Relaxed structures from a DFT study of atomic N adsorbed on amorphous Si3N4 with 4.3 F and 4.3 NH per nm²

They can include metastable forms and reference structures, such as a clean host or a free molecule. Learned potentials proposed many of the starting structures, and made any amorphous part.

A slab (F5H18N42Si31, net moment 1 μB), relaxed in r2SCAN+rVV10 with the first 39 atoms held:
96
Lattice="10.7284 0 0 0.5929 10.8538 0 0 0 26" pbc="T T F"
H 2.188 4.547 5
H 5.754 2.33 5.18
H 10.494 4.261 5.169
H 3.997 7.335 5.398
H 6.981 8.052 5.417
H 3.483 2.948 5.589
H 6.258 10.457 5.727
H 5.228 4.859 5.786
Si 1.007 4.577 5.898
H 1.956 8.568 6.009
H 10.335 1.802 6.179
N 3.734 6.919 6.282
Si 5.192 1.868 6.478
N 3.711 2.662 6.536
N 8.811 6.255 6.483
H 2.967 10.382 6.474
N 5.474 0.144 6.553
H 8.732 0.884 6.606
H 11.187 8.916 6.608
N 0.959 6.191 6.706
Si 7.428 7.49 6.714
N 8.138 0.096 6.828
Si 4.791 5.75 6.882
Si 2.231 7.385 6.867
N 10.335 8.554 7.019
N 1.193 3.546 7.276
Si 10.277 6.88 7.401
N 3.258 10.443 7.433
Si 10.619 2.415 7.501
N 6.178 6.616 7.522
Si 6.697 0.455 7.707
N 6.376 2.136 7.84
Si 2.889 3.427 7.774
Si 9.291 9.658 7.783
Si 8.696 4.95 7.914
N 7.897 8.588 7.904
N 9.094 3.269 7.985
N 3.942 4.813 8.137
N 2.371 7.853 8.543
Si 2.243 0.785 8.615
N 0.525 1.131 8.561
Si 3.485 9.263 8.643
Si 7.529 3.015 8.838
N 9.787 5.963 8.792
N 7.261 4.734 8.879
N 3.046 2.265 9.001
N 4.973 8.616 9.029
Si 6.633 8.924 9.031
Si 6.436 6.208 9.199
N 7.077 10.537 9.324
N 9.624 10.514 9.316
Si 3.895 5.141 9.816
N 3.429 10.566 9.813
Si 10.504 0.254 9.901
Si 1.94 7.088 10.112
N 7.053 7.587 10.07
N 2.288 5.344 10.29
N 5.032 6.268 10.252
N 7.885 2.48 10.44
Si 10.009 5.757 10.459
Si 8.381 10.368 10.517
Si 3.551 2.39 10.643
Si 4.694 7.939 10.647
N 0.958 9.673 10.606
N 4.518 3.793 10.687
N 11.083 7.063 10.746
N 10.507 4.129 10.833
N 3.025 7.992 11.145
Si 9.445 2.751 11.235
N 5.725 3.621 11.193
N 4.689 1.293 11.267
N 10.483 1.348 11.27
H 6.26 4.482 11.297
Si 4.367 10.711 11.291
Si 1.413 4.262 11.372
Si 10.618 8.584 11.435
N 8.941 8.888 11.378
N 8.681 6.024 11.527
Si 7.921 7.535 11.508
Si 6.4 1.91 11.621
N 2.158 2.716 11.592
N 5.257 9.272 11.619
N 7.249 0.404 11.832
Si 2.118 9.36 11.861
Si 1.244 1.383 12.242
N 2.908 10.836 12.32
H 8.714 5.48 12.381
H 5.647 9.166 12.545
F 9.037 3.067 12.745
H 7.519 0.122 12.763
F 1.408 4.968 12.799
F 7.027 7.568 12.833
N 0.842 8.795 12.872
F 6.484 2.38 13.156
H 0.929 8.128 13.625
F 0.785 1.761 13.702

A slab (F5H18N42Si31, net moment 1 μB), relaxed in r2SCAN+rVV10 with the first 39 atoms held:
96
Lattice="10.7284 0 0 0.5929 10.8538 0 0 0 26" pbc="T T F"
H 2.188 4.547 5
H 5.754 2.33 5.18
H 10.494 4.261 5.169
H 3.997 7.335 5.398
H 6.981 8.052 5.417
H 3.483 2.948 5.589
H 6.258 10.457 5.727
H 5.228 4.859 5.786
Si 1.007 4.577 5.898
H 1.956 8.568 6.009
H 10.335 1.802 6.179
N 3.734 6.919 6.282
Si 5.192 1.868 6.478
N 3.711 2.662 6.536
N 8.811 6.255 6.483
H 2.967 10.382 6.474
N 5.474 0.144 6.553
H 8.732 0.884 6.606
H 11.187 8.916 6.608
N 0.959 6.191 6.706
Si 7.428 7.49 6.714
N 8.138 0.096 6.828
Si 4.791 5.75 6.882
Si 2.231 7.385 6.867
N 10.335 8.554 7.019
N 1.193 3.546 7.276
Si 10.277 6.88 7.401
N 3.258 10.443 7.433
Si 10.619 2.415 7.501
N 6.178 6.616 7.522
Si 6.697 0.455 7.707
N 6.376 2.136 7.84
Si 2.889 3.427 7.774
Si 9.291 9.658 7.783
Si 8.696 4.95 7.914
N 7.897 8.588 7.904
N 9.094 3.269 7.985
N 3.942 4.813 8.137
N 2.371 7.853 8.543
Si 2.251 0.8 8.617
N 0.531 1.121 8.583
Si 3.477 9.264 8.632
Si 7.499 3.032 8.812
N 9.791 5.965 8.794
N 7.264 4.736 8.874
N 3.079 2.268 9.002
N 4.98 8.661 9.018
Si 6.64 8.915 9.028
Si 6.405 6.187 9.202
N 7.116 10.532 9.334
N 9.683 10.465 9.338
Si 3.906 5.112 9.823
N 3.387 10.558 9.815
Si 10.539 0.23 9.968
Si 1.946 7.1 10.12
N 7.025 7.566 10.053
N 4.991 6.303 10.223
N 2.286 5.37 10.283
N 7.807 2.454 10.412
Si 10.014 5.767 10.464
Si 8.418 10.325 10.509
Si 3.668 2.477 10.623
N 4.647 3.827 10.629
Si 4.7 7.954 10.621
N 11.086 7.085 10.743
N 10.504 4.131 10.837
N 0.897 9.688 10.896
N 3.036 8.025 11.13
N 4.779 1.288 11.172
Si 9.441 2.764 11.236
Si 4.404 10.736 11.235
N 10.512 1.393 11.27
N 8.856 8.851 11.342
Si 1.435 4.273 11.355
Si 6.489 1.766 11.476
H 4.984 4.114 11.542
N 8.686 6.021 11.525
Si 7.861 7.49 11.503
Si 10.512 8.519 11.521
N 2.231 2.747 11.572
N 5.28 9.291 11.598
N 7.399 0.402 11.882
Si 2.232 9.39 11.936
Si 1.311 1.435 12.219
N 2.41 0.054 12.308
H 8.696 5.463 12.369
H 5.547 9.152 12.564
F 6.311 2.794 12.675
F 8.979 3.056 12.73
F 1.407 4.961 12.79
F 6.951 7.508 12.815
H 7.986 10.763 12.762
N 10.879 8.392 13.218
N 1.427 8.818 13.375
F 0.839 1.786 13.684
H 1.797 8.725 14.312

A slab (F5H18N42Si31, net moment 1 μB), relaxed in r2SCAN+rVV10 with the first 39 atoms held:
96
Lattice="10.7284 0 0 0.5929 10.8538 0 0 0 26" pbc="T T F"
H 2.188 4.547 5
H 5.754 2.33 5.18
H 10.494 4.261 5.169
H 3.997 7.335 5.398
H 6.981 8.052 5.417
H 3.483 2.948 5.589
H 6.258 10.457 5.727
H 5.228 4.859 5.786
Si 1.007 4.577 5.898
H 1.956 8.568 6.009
H 10.335 1.802 6.179
N 3.734 6.919 6.282
Si 5.192 1.868 6.478
N 3.711 2.662 6.536
N 8.811 6.255 6.483
H 2.967 10.382 6.474
N 5.474 0.144 6.553
H 8.732 0.884 6.606
H 11.187 8.916 6.608
N 0.959 6.191 6.706
Si 7.428 7.49 6.714
N 8.138 0.096 6.828
Si 4.791 5.75 6.882
Si 2.231 7.385 6.867
N 10.335 8.554 7.019
N 1.193 3.546 7.276
Si 10.277 6.88 7.401
N 3.258 10.443 7.433
Si 10.619 2.415 7.501
N 6.178 6.616 7.522
Si 6.697 0.455 7.707
N 6.376 2.136 7.84
Si 2.889 3.427 7.774
Si 9.291 9.658 7.783
Si 8.696 4.95 7.914
N 7.897 8.588 7.904
N 9.094 3.269 7.985
N 3.942 4.813 8.137
N 2.371 7.853 8.543
Si 2.249 0.8 8.617
N 0.527 1.119 8.584
Si 3.476 9.266 8.636
Si 7.499 3.032 8.812
N 9.793 5.966 8.795
N 7.266 4.736 8.878
N 3.076 2.27 9.002
N 4.98 8.663 9.021
Si 6.64 8.915 9.027
Si 6.404 6.187 9.201
N 7.116 10.531 9.334
N 9.683 10.455 9.344
Si 3.905 5.113 9.824
N 3.386 10.56 9.812
Si 10.54 0.228 9.974
N 7.032 7.564 10.049
Si 1.949 7.103 10.123
N 4.994 6.303 10.223
N 2.284 5.37 10.286
N 7.804 2.451 10.41
Si 10.018 5.768 10.465
Si 8.413 10.327 10.513
Si 3.662 2.475 10.625
N 4.642 3.826 10.633
Si 4.697 7.955 10.624
N 10.501 4.13 10.833
N 11.086 7.092 10.75
N 0.899 9.691 10.911
N 3.039 8.025 11.125
N 4.771 1.284 11.174
Si 9.439 2.761 11.234
Si 4.391 10.732 11.241
N 10.508 1.392 11.272
Si 1.432 4.27 11.356
N 8.852 8.852 11.364
Si 6.48 1.766 11.474
H 4.972 4.112 11.548
N 8.702 6.033 11.538
Si 7.855 7.489 11.501
Si 10.514 8.53 11.512
N 2.226 2.745 11.574
N 5.281 9.289 11.604
N 7.395 0.406 11.884
Si 2.23 9.366 11.975
Si 1.309 1.429 12.224
N 2.4 0.048 12.309
H 8.627 5.406 12.329
H 5.476 9.139 12.588
F 6.307 2.799 12.671
F 8.973 3.068 12.725
F 1.389 4.961 12.789
F 6.955 7.497 12.82
H 7.947 10.756 12.757
N 10.95 8.475 13.204
N 1.529 8.737 13.433
F 0.828 1.792 13.683
H 10.455 8.084 13.996
